Simulation summary

r2SCAN gives a (100)-oriented Sc$_{5}$Ge$_{4}$ surface (space group Pnma) a work function of 3.70 eV.